DFT results

Task: estimate the r2SCAN with HSE06 band edges result for Hf on Ca's site in Ca6HfO8 in Fm-3m.
Answer: PL band width W(300 K) for hole capture by the +1 state 0.57 eV

Q: What does HSE give for the monoclinic C13H14Cl2N2Pb(10-1) surface in No. 11 (outermost layer Pb, subsurface 2 H, from the bulk band edges)?
A: The electron affinity χ is 1.80 eV.